DFT results

ordered InP0.5As0.5 [No. 166] was studied in r2SCAN, where its lowest zone-center optical phonon frequency (negative if imaginary) equals 85.42 cm^-1.

AuPt [No. 166] was studied in MACE-MPA-0 (machine-learned potential), where its lowest zone-center optical phonon frequency (negative if imaginary) equals 60.57 cm^-1.